According to HSE06@PBE, InGaAlP3 (space group P3m1) (+2% biaxial strain in the (10-10) plane, other dimensions held) has a calculated E_g of 1.77 eV.